r2SCAN+rVV10 run on shorted thin-film capacitor of wurtzite-structured ZnO(0001) with N-terminated HfN(111) as top and bottom electrodes, 8 cation planes thick, rock-salt HfN strained to fit the film, abrupt single-domain model, at the interface that the polarization points away from (remark: not checked against measurements; an electrode reconstructed) finished: areal density of contacts from the film's O to the electrode's Hf = 11.1 per nm², shortest length of contacts from the film's O to the electrode's Hf = 2.12 Å, mean length of contacts from the film's O to the electrode's Hf = 2.12 Å, areal density of contacts from the film's Zn to the electrode's Hf = 33.3 per nm², shortest length of contacts from the film's Zn to the electrode's Hf = 3.41 Å, mean length of contacts from the film's Zn to the electrode's Hf = 3.42 Å